Computed values

When the (11-20) face of Ag₂Al₇ (No. 162) (7.6 Å thick film) is calculated with optB88-vdW, the electron work function is 4.07 eV.
When a neutral Ga vacancy (V_Ga) (site 2 of 2) in InGa₆N₇ (No. 146) (periodic cell with 28 atoms) is calculated with mTASK, the net spin magnetization integrated over the cell is 3 μB and the maximum site-projected spin moment is 0.636 μB.
When a substitutional Ta impurity at the Hf site (Ta_Hf) in C15 HfFe₂ (No. 227) (x_Ta = 12.5%) is calculated with GGA-PBEsol, the density of states within about 0.4 eV of the Fermi energy is 0.931 states/eV per atom, the near-E_F spin polarization is -13.97 %, the net spin magnetization integrated over the cell is 24.52 μB and the maximum site-projected spin moment is 1.755 μB.
When the (1 0 0) face of SrCo₂Ga₅ (No. 71) (4.0 Å thick film) is calculated with r2SCAN meta-GGA, the density of states within about 0.2 eV of the Fermi energy is 0.491 states/eV per atom.
We ran HSE06 hybrid DFT on a (10-10)-oriented film of Ca₃Mg₃In₂Ga (ca. 14 Å thick, in the ordered crystal's own setting, outermost Ca sites occupied by Li) (remark: doubtful) and found that its density of states within about 0.2 eV of the Fermi energy is 0.350 states/eV per atom.
We ran r2SCAN-L on B₄PN₃ (No. 44) and found that its hole effective mass m_h* harmonically averaged over directions is 0.809 mₑ.
We ran GGA-PBEsol on the (11-20) face of Ga₄NP₂As (No. 156) (3.7 Å thick film) (remark: doubtful: the reference from which the result counts may be unsound) and found that its specific surface energy is 0.38 J m-2.
When a (101)-oriented film of La₂PdGa₁₀ (ca. 13 Å thick, in the ordered crystal's own setting, outermost Ga sites occupied by In) is calculated with GGA-PBEsol, the computed bandgap is 0.00 eV.
When Mn substituting for Co in Rb2CoSe2 (Ibam) (1 in 6) is calculated with HSE06 hybrid DFT (remark: not the ground state), the computed largest energy gap near the Fermi level is 2.614 eV, the computed energy separation between the highest filled and lowest empty states is 2.614 eV, the net spin magnetization integrated over the cell is 20 μB and the maximum site-projected spin moment is 4.520 μB.
When a substitutional Ti impurity at the vanadium site (Ti_V) in tetragonal zircon BiVO₄ (No. 141) (substitution level 1/6) is calculated with HSE06 hybrid DFT, the computed largest energy gap near the Fermi level is 3.210 eV and the computed energy separation between the highest filled and lowest empty states is 0.000 eV.
When the (0 1 0) face of CaAuBiSe₃ (No. 11) (8.1 Å thick film) is calculated with HSE06 hybrid DFT, the computed bandgap is 1.83 eV.
When the (100) surface of Ta2Ru5As (Pbam) (10.8 Å film) is calculated with r2SCAN meta-GGA, the density of states within about 0.2 eV of the Fermi energy is 0.612 states/eV per atom.